Simulation summary

According to r2SCAN+D3(BJ), rhombohedral COTe (R3m) (at a pressure of 2 GPa) has a lowest ω_opt(Γ) (< 0 if imaginary) of 108.6 cm⁻¹.